1. Ag2CdSiTe4 (I-4): HSE06+D3 energy of formation -0.2 eV/atom
2. In2MoO6 (P42/mnm), (101) surface: r2SCAN+rVV10 surface energy 1.1 J/m2
3. Zr2PbC (P63/mmc): DFT (PBEsol) density 9.18 g/cm³, energy above competing phases -48 meV/atom, states at Fermi level 0.44 per eV per atom; vs experimental value: density 9.2 g/cm³ (M2AX (211 MAX phase), theoretical density from lattice parameters)
4. Ca3MoO6 (R-3), interstitial Al atom: r2SCAN, against HSE06's band edges defect's deepest level, from the nearer band edge 1.29 eV
5. Ta4MoFe (P4/mmm), (116) surface: DFT (r2SCAN) work function 3.9 eV
6. ScZr4S8 (R-3m): DFT (r2SCAN) density 3.99 g/cm³, energy above competing phases 6 meV/atom, cohesive energy 5.79 eV/atom, states at Fermi level 0.34 per eV per atom
7. tetradymite-type Hf2PTe2, (0001) surface: r2SCAN+D4 work function 5.0 eV
8. In3AlP4 (P-43m), interstitial Mg atom: a hydrogen-like model (on r2SCAN's band mass) (remark: a hydrogen-like estimate) defect's donor level, below the conduction-band bottom 0.02 eV, defect's deepest level, from the nearer band edge 0.06 eV